Calculated properties

Rb₃Ag₂Br₇ (I4/mmm) | r2SCAN+rVV10 | energy of formation: -1.2 eV/atom
Hf₃Cu₈ (Pnma) | r²SCAN | energy of formation: -0.2 eV/atom
BaMgSnSb₂ (Cmc2₁) | r2SCAN+rVV10 | energy of formation: -0.7 eV/atom
Cs₃GaO₃ (C2/m) | r²SCAN | energy of formation: -1.7 eV/atom
CsUCl₄ (C2/c) | r2SCAN+U | energy of formation: -2.2 eV/atom
MgPd7Si2 (I4/mmm) | r²SCAN | energy of formation: -0.6 eV/atom
InSn₂Bi (I4/mmm) | r2SCAN+rVV10 | energy of formation: 0.1 eV/atom
ReIr₂ (Cmcm) | r²SCAN | energy of formation: -0.3 eV/atom
Sr₂Ru₂Rh₃B₄ (Fmmm) | r²SCAN | energy of formation: -0.5 eV/atom
cubic perovskite cesium trichlorostannate | r2SCAN+rVV10 | energy of formation: -1.7 eV/atom
YAgTeS (P2₁) | r2SCAN+rVV10 | energy of formation: -1.3 eV/atom
SmMnB₄ (Pbam) | r²SCAN | energy of formation: -0.6 eV/atom
Ba₂NiH₄ (C2/c) | r²SCAN | energy of formation: -0.5 eV/atom
RbRhF₆ (R-3) | r²SCAN | energy of formation: -2.1 eV/atom
C₇H₁₂Cl₃NO₄S (P-1) | r2SCAN+rVV10 | energy of formation: -0.5 eV/atom
KFe3(HPO4)2(H2PO4)F2 (C2/c) | r2SCAN+U | energy of formation: -2.1 eV/atom